Calculated properties

- CSZr2 MAX phase, structure optimized with r2SCAN: LAK + Boltzmann transport with a constant mean free path (remark: not checked against measurements) transverse orbital magnetoresistance Δρ/ρ (averaged over three axes, with field times mean free path at 100 T nm) 3.1 %, transverse orbital magnetoresistance Δρ/ρ (averaged over three axes, with field times mean free path at 1000 T nm) 100 %, longitudinal orbital magnetoresistance Δρ/ρ (averaged over three axes, with field times mean free path at 100 T nm) 1.3 %, longitudinal orbital magnetoresistance Δρ/ρ (averaged over three axes, with field times mean free path at 1000 T nm) 24 %
- substitutional N on an O site near the amorphous HfO2/amorphous InGaZn4O7 interface, at a depth of 6.7 Å in amorphous InGaZn4O7 from interface 1: DFT-HSE06 (remark: one site in one model; the glass itself may hold the carrier; includes a wider rearrangement of the stack; this method missed its lab check) transition level above valence band of amorphous InGaZn4O7 (+2/+1) 1.60 eV, transition level above valence band of amorphous InGaZn4O7 (+2/0) 1.72 eV, transition level above valence band of amorphous InGaZn4O7 (+1/-1) 1.70 eV
- gas-phase reaction YCl2(OtBu) → YCl2 + OtBu: a collision-limit estimate on PBE0-D3(BJ) (remark: not checked against measurements) log10 of an upper bound on the high-pressure rate constant in s⁻¹ (200 °C) -34.8, log10 of an upper bound on the high-pressure rate constant in s⁻¹ (300 °C) -25.4, log10 of an upper bound on the high-pressure rate constant in s⁻¹ (400 °C) -18.9
- amorphous phase of In-Ga-Zn-O with 1:1:2 cation stoichiometry, O atom (bonded to 1 In, 1 Ga and 1 Zn; 3.89 Å from the defect) at an O vacancy (charge +2; the missing O was bonded to 2 Ga and 1 Zn; nearest metals Ga at 2.1 Å, Zn at 2.4 Å, Zn at 3.1 Å, Ga at 3.2 Å and Zn at 3.5 Å): DFT-r2SCAN (remark: not checked against measurements; a learned potential made the glass; without the cell's charged background, about 0.2 eV higher per unit of positive charge; with the core hole its sign may differ) initial-state O 1s binding-energy shift (relative to its element's mean in the defect-free film) -0.92 eV, initial-state O 1s binding-energy shift (relative to the same atom without the defect) -0.15 eV
- YAG (Al5O12Y3), zinc substituting for yttrium (Zn_{Y}): DD-RSH-CAM distance from the Zn atom to its nearest neighbour, O (charge +3) 1.98 Å, displacement of the Zn atom from the lattice site (charge +3) 0.74 Å, distance from the Zn atom to its nearest neighbour, O (charge +2) 2.00 Å, displacement of the Zn atom from the lattice site (charge +2) 0.64 Å, distance from the Zn atom to its nearest neighbour, O (charge +1) 2.01 Å, displacement of the Zn atom from the lattice site (charge +1) 0.67 Å
- a-InGaZnO4 (6.9 OH/nm²), surface Ga atom (bonded to 4 O, and to N of the adsorbate; 0.7 Å below the adsorbate-free surface's top heavy atom) beside intact adsorbed HfCp(NMe2)3, coverage 0.86 × 10¹⁴ cm⁻²: HSE06 ΔSCF on r²SCAN+rVV10 geometries (remark: its lab check passed, but had no case like this; one small patch, and a learned potential made the glass; the surface is metastable, as it has a lower form; its calibration, in a metal, may not carry over) core-level Ga 2p3/2 binding energy (from the vacuum level of the adsorbate-free surface, calibrated to one measured line) 1121.90 eV
- clean AlN(10-10), C atom (bonded to 3 H and C) of intact adsorbed acetic acid, coverage 1.08 × 10¹⁴ cm⁻²: HSE06 ΔSCF on r²SCAN+rVV10 geometries (remark: not checked against measurements; at best metastable, as a reacted form is lower) core-level C 1s binding-energy shift (relative to C bonded to 3 H and C in gaseous AcOH) -2.75 eV
- organosilicate glass (SiCOH) with CH2 as a quarter of its bridges (modelled as Si32C16O48H32), reaction Si-O + H2O → Si-OH + H-O of one molecule with one Si-O bond, lowest found in a search over such bonds: rev-vdW-DF2 on r²SCAN+rVV10 geometries (remark: the same calculation in r2SCAN+rVV10 missed its lab check on reaction energies; the glass is a bond-switching model) reaction energy (from the free gas and the empty glass, negative if favourable) -0.42 eV
- hydroxylated monoclinic HfO2(-111), with 2.3 terminal OH and 2.3 bridging OH per nm², surface Hf atom (bonded to 6 O, and to N of the adsorbate; 1.8 Å below the adsorbate-free surface's top heavy atom; one of 2 alike) beside the adsorbed product of the step O-H* + HfCp(NMe2)3 → O-Hf(C5H5)(NMe2)2* + HNMe2, coverage 0.76 per nm²: r²SCAN on r²SCAN+rVV10 geometries (remark: the product may have lower forms) Bader charge of Hf (ground state) 2.64 e, Bader charge of Hf (with the core hole, counting its charge) 2.76 e, range of the initial-state Hf 4f7/2 shifts over the like atoms (highest less lowest) 0.12 eV
- amorphous phase of In-Ga-Zn-O with 5:1:6 cation stoichiometry, Zn atom (neighbours O at 1.90, 2.01, 2.02 and 2.05 Å; H at 1.71 Å; nearest metal Zn at 2.88 Å; 1.71 Å from the defect) at an O vacancy holding two H (charge +1; as two H on metals; the missing O was bonded to 2 In and 1 Ga; nearest metals Ga at 1.7 Å, In at 2.1 Å, Zn at 3.1 Å, In at 3.3 Å and Zn at 3.3 Å): HSE06 on r²SCAN geometries (remark: a learned potential made the glass; the structure isn't a minimum in HSE06; the isotropic part lacks core polarization; this form is never the stable one in HSE06) isotropic ⁶⁷Zn hyperfine coupling -62.3 MHz, principal ⁶⁷Zn hyperfine value (smallest in size) -40.2 MHz, principal ⁶⁷Zn hyperfine value (middle in size) -64.6 MHz, principal ⁶⁷Zn hyperfine value (largest in size) -82.3 MHz
- InP(110) surface carrying 2.7 adsorbed chlorine atoms per nm², with no adsorbates beforehand, reaction Cl(g) → Cl(surface), 1.47 nm² surface cell: rev-vdW-DF2//r²SCAN+rVV10 (remark: r2SCAN+rVV10 missed its lab check on metals; a rebuilt layer, which a real surface needn't reach) mean reaction energy (from zero up to this coverage) -3.14 eV
- Ti (P6_3/mmc), H atoms randomly occupying interstitial sites, 6.2 defects per 100 lattice sites: LDA on PBEsol geometries density of states at the Fermi level 1.2 states/(eV atom)